When Zn3Se2Te (P3m1, no. 156) is calculated with PBEsol+D3, the E_f is -0.4 eV atom⁻¹.

We ran HSE on Nb3TaMo4 (P4/mmm) and found that its calculated E_g is 0.0 eV.

We ran HSE on ordered PbZnS1.5Te0.5 (P3m1, no. 156) and found that its calculated minimum direct band gap is 1.571 eV and its direction-averaged hole mass m_h (harmonic mean) is 0.339 mₑ.

We ran r²SCAN on SrGa3Al4 (P4/mmm) and found that its a-axis length is 4.498 angstrom, its length of lattice vector c is 7.968 angstrom, its calculated density is 4.170 g/cm³ and its mean nearest-neighbour distance is 2.700 angstrom.